## triclinic AgBSe<sub>2</sub> (P-1, #2)
rVV10 results
theoretical direct gap E<sub>g</sub>,dir: 0.702 eV